HSE06 predicts that the cadmium zirconium titanium oxide Cd$_{8}$Zr$_{3}$TiO$_{16}$ (space group P2) has a median energy of the optical transitions of 8.661 eV.
HSE06 predicts that the bismuth oxide Bi$_{4}$O$_{7}$ (space group P$\bar{1}$) has a median energy of the optical transitions of 6.894 eV.
mBJ gives the strontium bismuth oxide SrBi$_{2}$O$_{6}$ (space group P$\bar{3}$1m) a median energy of the optical transitions of 8.538 eV.
r²SCAN gives the hafnium oxide HfO$_{2}$ (space group Pbcn) a median energy of the optical transitions of 9.585 eV.
r²SCAN gives Cd2ZnS3 (space group Cm) a median energy of the optical transitions of 6.359 eV.
rev-vdW-DF2 predicts that Al$_{3}$GaTeSeS$_{2}$ (space group Cm) has a median energy of the optical transitions of 4.818 eV and an energy of mixing from Ga4TeSeS2 and Al4TeSeS2 in the Cm structure of -29.56 meV/atom.
HSE06 gives Ge2Mg2Se2STe (space group Cm) a median energy of the optical transitions of 3.941 eV and an energy of mixing from Ge2Mg2S3Te and Ge2Mg2Se3Te in the Cm structure of 8.098 meV/atom.
LDA gives Ba3P2S8 (space group P-3m1) a median energy of the optical transitions of 5.943 eV.